Within r2SCAN meta-GGA, HfZr3Al8 intermetallic (P3m1) is found to have a CIE L* of 79, a CIELAB red-green coordinate a* of -1, a b* of 0.00 and a C* of 1.

RuBi4 intermetallic (P4/nbm) was studied in r2SCAN+rVV10, where its CIE L* equals 80, its CIELAB red-green coordinate a* equals 1, its b* equals -4 and its C* equals 4.